First-principles data

## Cd4S3Te [Cm], (010) surface, 6.4 Å film
HSE06 results
surface energy σ: 0.30 J/m²

## HgZn3STe3 [P3m1], neutral Zn vacancy (next to 3 S and 1 Te), 32-atom cell, from the pure elements
r2SCAN results
remark: doubtful
formation enthalpy: 2.02 eV